Simulation summary

| Crystal | Space group | Case | Functional | Remark | Result |
|---|---|---|---|---|---|
| hydroxylated (-111) surface of monoclinic HfO2 with 2.3 terminal OH/nm² and 2.3 bridging OH/nm² | - | gain peak (mostly the antisymmetric C-H stretch of CH3 bonded to C; the lower in wavenumber of 2 such) in the infrared difference spectrum (after less before, reacting groups only, field normal to the surface, 20 cm-1 line width) of the step O-H* + AlEt3 → O-AlEt2* + C2H6, simulation cell of 1.3 nm² | r²SCAN+rVV10 | such values missed their lab check in r2SCAN+rVV10; the product may have lower forms | harmonic wavenumber 3032 cm-1 |
| amorphous In-Ga-Zn-O (In:Ga:Zn = 2:3:1) | - | O atom (bonded to 3 In and 1 Ga; 2.41 Å from the defect) at an O vacancy (charge +2; the missing O was bonded to 2 In, 1 Ga and 1 Zn; nearest metals In at 2.1 Å, Ga at 2.2 Å, In at 2.3 Å, Zn at 2.6 Å and In at 3.2 Å) | HSE06 on r²SCAN geometries | such values missed their lab check; a learned potential made the glass | quadrupole coupling C_Q of ¹⁷O -2.76 MHz |
| amorphous In2O3 | - | O atom (bonded to 4 In at 2.09 to 2.41 Å), defect-free, quenched sample 5 | LAK on r²SCAN geometries | such values missed their lab check; a learned potential made the glass | quadrupole coupling C_Q of ¹⁷O -2.83 MHz |
| GaN(10-10), with one OH on each top Ga and one H on each top N, after replacing 2.0 OH per nm² by F | - | 0.99 nm² cell | HSE06//r²SCAN+rVV10 | - | shift of the vacuum level from the unmodified surface (against the potential deep in the slab) 0.48 eV |
| diffusion of the pair of substitutional Sb and a vacancy on Si sites along the (211) twin boundary in C11b WSi2 | - | - | DFT (PBEsol) | not checked against measurements | migration barrier (along [1-20]) 2.40 eV; migration barrier (along [21-5]) 2.40 eV; migration barrier in the easiest direction minus the bulk's 1.35 eV |
| polar orthorhombic (Pca21) HfO2 with Ti on 12.5% of the cation sites | - | (001) film at +2% biaxial strain, one quasi-random Hf28Ti4O64 cell, uniform polarization reversal through the tetragonal structure | DFT-LDA | not checked against measurements; the tetragonal structure is distorted | energy of the reversed state relative to the start, with the dopants left in place 3.6 meV per formula unit; spontaneous polarization (half the charge switched along c) 48.6 μC/cm² |
| the gas-phase silylation SiH2I2 + Si2Cl6 → SiH2ISiCl3 + SiCl3I | - | - | transition-state theory with Eckart tunneling on PBE0-D3(BJ)//ωB97X-D3(BJ) | not checked against measurements; a lower saddle may exist | log10 of the rate constant in cm³ molecule⁻¹ s⁻¹ (100 °C, high-pressure limit) -54.3; log10 of the rate constant in cm³ molecule⁻¹ s⁻¹ (200 °C, high-pressure limit) -46.1; log10 of the rate constant in cm³ molecule⁻¹ s⁻¹ (300 °C, high-pressure limit) -40.7; log10 of the rate constant in cm³ molecule⁻¹ s⁻¹ (400 °C, high-pressure limit) -36.9 |
| interstitial Sn atom in a-SiO2 with an OH:Si ratio of 1:6 | - | charge state +2, EF at midgap, averaged over the lowest-energy site of each cell | DFT (r2SCAN) | not checked against measurements; the glass is a bond-switching model | solution energy (against bulk Sn) 2.08 eV; solution energy (against a free Sn atom) -1.04 eV |
| Cr-doped antipolar orthorhombic Pbca Hf0.5Zr0.5O2 with 18.8% Cr on the cation sites and 4.69% charge-compensating O vacancies on the O sites | - | unstressed, disorder represented by a single Hf13Zr13Cr6O61 quasirandom cell | DFT (PBEsol) | not checked against measurements | energy relative to the polar Pca21 phase 22.5 meV per formula unit |
| ScAl | Pm-3m | free-standing 0.76 nm diameter [100] nanowire, 8 atoms per repeat, as Al4Sc4, 300 K, current along the wire | DFT (r2SCAN) | not checked against measurements; magnetic here, unlike the bulk, perhaps spuriously; a lower magnetic state may have been missed | ballistic conductance (Fermi level shifted by -0.2 eV) 2.70 G₀; ballistic conductance (Fermi level shifted by -0.1 eV) 1.27 G₀; ballistic conductance (Fermi level shifted by +0.1 eV) 3.08 G₀; ballistic conductance (Fermi level shifted by +0.2 eV) 3.20 G₀ |
| β-Ga2O3 | C2/m | defect pair of Zn on the Ga site and N on the O site, charge +2, spin 1, on the Ga site with 4 O at a mean 1.84 Å and the O site with 3 Ga at a mean 1.91 Å, about C1 symmetry, nucleus: O with 2 Ga at 1.81 to 1.89 Å and 1 Zn at 1.86 Å, 2.96 Å from the atom with the most spin | PBEsol on HSE06 geometries | the ground state is unsure | isotropic ¹⁷O hyperfine coupling a -5.37 MHz; axial ¹⁷O hyperfine coupling b (A∥ = a + 2b) -2.88 MHz; quadrupole coupling eQVzz/h of ¹⁷O 6.13 MHz; net spin on the atom (in its Voronoi cell) 0.033 electrons |
| NbC | Fm-3m | diffusion of interstitial B | r²SCAN+rVV10 on rescaled r²SCAN geometries | not checked against measurements | migration barrier for diffusion in three dimensions (without zero-point energy) 1.26 eV; migration barrier for diffusion in three dimensions (with zero-point energy from r2SCAN) 1.25 eV |
| sapphire (Al2O3) | - | defect pair of an Al vacancy and Ca on the Al site, charge -3, spin 1/2, about C1 symmetry, nucleus: Al with 6 O at 1.82 to 1.97 Å, 3.86 Å from the atom with the most spin | hybrid DFT (HSE06) | the sign means little, as η is near 1 | quadrupole coupling eQVzz/h of ²⁷Al -2.44 MHz; field-gradient asymmetry η 0.94 |
| gas-phase reaction Cr(CO)5(NMe3) → Cr(CO)5 + NMe3 | - | - | ωB97M-V//PBE0-D3(BJ) | this method missed its lab check | Gibbs energy of reaction at 298 K and 1 bar 72 kJ/mol; Gibbs energy of reaction at 500 K and 1 bar 38 kJ/mol; Gibbs energy of reaction at 700 K and 1 bar 4 kJ/mol |
| interstitial B at the coincidence interface of IrAl(110) with Ta-terminated WC-type TaN(0001) | - | solute coverage 1 atom per 1.14 nm², 9:16 coincidence cell, 5.9° rotation, TaN strained -0.4% and -4.2% | DFT (r2SCAN) | not checked against measurements; an idealized interface, with no sites tried inside the TaN; the host has moments that may be an artifact; the conductor would break within itself first | free-surface segregation energy from an interstitial site in bulk IrAl (negative if bound) (solute on the IrAl fracture surface) -4.33 eV |
| amorphous In-Ga-Zn-O (In:Ga:Zn = 1:3:6) | - | O atom (bonded to 1 Ga and 2 Zn; 3.47 Å from the defect) at an O vacancy with one H 4.0 Å away (charge -1; as H on metal; the missing O was bonded to 2 Ga and 2 Zn; the metals nearest to the vacant site are Ga at 1.3 Å, Zn at 1.8 Å, Zn at 2.0 Å, Zn at 3.1 Å and Ga at 3.6 Å) | DFT (r2SCAN) | such values missed their lab check; a learned potential made the glass; metals trap two of the electrons, and in HSE06 such forms are almost never as stable as charge +1; includes a lasting rearrangement of the glass; the sign means little, as η is near 1 | quadrupole coupling C_Q of ¹⁷O 3.85 MHz; field-gradient asymmetry η 0.90 |